Computed values

Task: estimate the HSE06+BSE result for K3TeF (Pm-3m).
Answer: refractive index at 589 nm with excitons 2.267

Q: What does r2SCAN give for HfZrO4 (Pc) (-1% biaxial strain in the (001) plane) (remark: without LO-TO splitting)?
A: The highest zone-center phonon is 745 cm⁻¹.

Task: estimate the HISS result for Cd5MgS4Te2 (P3m1).
Answer: computed smallest direct gap 1.110 eV and hole mass (harmonic mean over directions) 0.350 m_e

Q: What does MS-PBEl give for BaZnSi3 (I4mm)?
A: The formation energy is -0.1 eV per atom.

Task: estimate the PBEsol result for MgCd2HgTe4 (P-42m) (at 1 GPa).
Answer: volume 33 Å³ per atom

Task: estimate the PET-OMAD-S (machine-learned potential) result for Ru3Cu (Pmmm).
Answer: formation energy 0.2 eV per atom

Q: What does PBEsol+DMFT give for LaTi2Co2 (Fmmm)?
A: The largest lasting moment of a d shell in the paramagnet is 0.143 μB, the largest instantaneous moment of a d shell is 1.639 μB and the mass enhancement of the quasiparticles is 1.176.

Q: What does PBEsol give for PdNiGe (P4/nmm) (+1.5% biaxial strain in the (110) plane, other dimensions held)?
A: The lowest optical phonon at the zone centre (negative if imaginary) is 92.69 cm⁻¹.

Task: estimate the DD-RSH-CAM result for Y2CBr2 (R-3m).
Answer: computed band gap 1.9 eV

Q: What does PBEsol give for In4Co4BiSb3 (P-43m) (+2% uniaxial strain along [110])?
A: The lowest optical phonon at the zone centre (negative if imaginary) is 55.97 cm⁻¹.

Task: estimate the HSE06 result for SiS2 (Pnnm).
Answer: computed band gap 1.6 eV

Q: What does PBEsol0+SOC give for CsRbCd2P2 (P4mm) (+0.8% biaxial strain in the (001) plane)?
A: The volume is 28 Å³ per atom.

Q: What does PBEsol give for GeN3Cl (P21/m)?
A: The density is 2.974 g/cm³, the mean distance to the nearest neighbour is 1.624 Å, the lattice constant a is 5.724 Å, the lattice constant b is 3.612 Å, the lattice constant c is 8.138 Å and the β of the conventional cell is 94.93 °.

Q: What does r2SCAN give for Ag2Rh5 (I4/mmm) (+2% uniaxial strain along [001])?
A: The mean transverse strain is -0.570 %.

Q: What does PBE0 give for CsCl-type KH (Pm-3m) (-2.4% biaxial strain in the (001) plane)?
A: The lowest optical phonon at the zone centre (negative if imaginary) is 441.1 cm⁻¹.

Task: estimate the PBEsol result for PtPbBiO6 (P312) (+2.4% biaxial strain in the (0001) plane, other dimensions held).
Answer: density of states within about 0.2 eV of the Fermi level 0.496 states/eV per atom, energy relative to the unstrained cell 14.12 meV/atom and mean in-plane stress, positive in tension 6.248 GPa

Q: What does AM05 give for KAsF6 (R-3) (+1.5% uniaxial strain along [0001])?
A: The computed band gap is 5.5 eV.

Task: estimate the r2SCAN result for Rb2PtSe2 (Immm) (remark: without LO-TO splitting).
Answer: highest zone-center phonon 211 cm⁻¹

Q: What does r2SCAN give for In2Ga2Al3Sb7 (R3m) (remark: doubtful: the gap is so narrow that the bands may be inverted)?
A: The hole mass (harmonic mean over directions) is 0.089 m_e.

Task: estimate the PET-MAD-S 1.6 (machine-learned potential) result for La2Te3 (R-3c).
Answer: lowest optical phonon at the zone centre (negative if imaginary) 57.75 cm⁻¹, mean lattice thermal conductivity at 300 K 1.762 W/(m K), lattice thermal conductivity across the c axis at 300 K 1.592 W/(m K), lattice thermal conductivity along the c axis at 300 K 2.102 W/(m K) and mean lattice thermal conductivity at 300 K with a single isotope of each element 1.775 W/(m K)
Measurements on La2Te3 (Th3P4 type, I-43d) find a thermal conductivity of 0.7 W/(m K).

Q: What does SOGGA give for CdAl2 (Fm-3m)?
A: The computed band gap is 0.0 eV.

Task: estimate the PBEsol result for NiB (P63/mmc).
Answer: resistivity times mean free path, ρλ (in the basal plane) 7.029 10⁻¹⁶ Ω m² and resistivity times mean free path, ρλ (along c) 7.299 10⁻¹⁶ Ω m²

Q: What does PBEsol give for CsKGeCl6 (F-43m)?
A: The volume is 28 Å³ per atom.

Q: What does PBEsol give for In3PAsBi (Imm2)?
A: The bulk modulus is 50 GPa.

Task: estimate the mBEEF result for In2AlBP4 (Amm2).
Answer: volume 20 Å³ per atom

Task: estimate the HSE06 result for K2HfCl2I4 (C2/m) (+2.4% uniaxial strain along [001], other dimensions held).
Answer: computed band gap 3.1 eV

Task: estimate the HSE06 result for MoIr (Amm2).
Answer: density of states within about 0.2 eV of the Fermi level 0.535 states/eV per atom

Q: What does r2SCAN+SOC give for MgGePAs (R3m)?
A: The volume is 24 Å³ per atom.

Task: estimate the r2SCAN result for Sc3CoAl3Si2 (P-62m).
Answer: volume 16 Å³ per atom

Q: What does HSE06 give for Hf4AuGeC2 (P-6m2) (remark: doubtful: the average over energy may be far from the value at the Fermi level itself, and can even change the other way)?
A: The density of states within about 0.2 eV of the Fermi level is 0.380 states/eV per atom.

Q: What does HSE06 give for Zr2Te3SeCl4 (Cm)?
A: The lattice constant a is 6.630 Å, the lattice constant b is 12.66 Å, the density is 4.058 g/cm³, the mean distance to the nearest neighbour is 2.566 Å, the β of the conventional cell is 109.3 ° and the shortest distance from Se to its first shell of neighbours is 2.502 Å.

Task: estimate the HSE06 result for BaZnOS (P63mc).
Answer: formation energy -1.9 eV per atom